With r²SCAN+U+rVV10, we obtain for triclinic YCu2Cl6 [P-1] an E_form of -1.5 eV per atom.
With r2SCAN, we obtain for rhombohedral GaCrV3Se8 [R3m] an elastic stiffness C11 of 113 GPa, an elastic stiffness C12 of 36.4 GPa, an elastic stiffness C13 of 31.3 GPa, an elastic stiffness C33 of 121 GPa, an elastic stiffness C44 of 28.9 GPa and an elastic stiffness C14 of 6.4 GPa.
Calculations on tetragonal BaPdAuIn2 [P4/nmm] with r2SCAN yield a barium 5p occupation number per atom of 6.0, a centroid of the occupied Ba 5p PDOS (EF = 0) of -13.74 eV, a palladium 4d occupation number per atom of 9.4, a centroid of the occupied Pd 4d PDOS (EF = 0) of -2.90 eV, a gold 5d occupation number per atom of 9.6 and a centroid of the occupied Au 5d PDOS (EF = 0) of -4.69 eV.
Calculations on cubic CuCr4SnSe8 [F-43m] with r2SCAN yield an average Bader charge of Cu of 0.48 e, an average Bader charge of Cr of 1.25 e, an average Bader charge of Sn of 1.11 e and an average Bader charge of Se of -0.82 e.